First-principles data

When PbMoO5 (Amm2) (on the lattice of SnMoO5) is calculated with LDA (remark: doubtful), the mean density of states in a window of roughly ±0.2 eV centred on E_F is 0.075 states/eV per atom.